According to r2SCAN+rVV10, O3 on fluorinated m-HfO2(001) (7.6 bridging F/nm²) (0.95 intact molecules per nm²) (remark: one of several forms of this termination; the surface is metastable, as it has a lower form) has an adsorbate net charge from Bader analysis of -0.07 e and an adsorption-induced vacuum level shift of -0.37 eV. According to rev-vdW-DF2, CF3CCHC(CF2)O adsorbate on the aluminum-terminated (001) face of θ-CuAl2 has a q_ads (Bader) of -3.28 e, an adsorption-induced work function change at a coverage of one adsorbate per 1.83 nm² of 0.41 eV and a largest harmonic frequency of the adsorbed species of 3000 cm-1.